DFT results

ScZr3Mo8 (R3m) by DFT-r2SCAN => volume-normalised absorption cross-section of a small spherical particle in water over 400–700 nm 9.2 μm²/μm³, volume-normalised absorption cross-section of a small spherical particle in water over 700–1350 nm 2.9 μm²/μm³
Ca2Zn3Ge (Pmc2_1) by DFT-r2SCAN => volume-normalised absorption cross-section of a small spherical particle in water over 400–700 nm 15 μm²/μm³, volume-normalised absorption cross-section of a small spherical particle in water over 700–1350 nm 5.2 μm²/μm³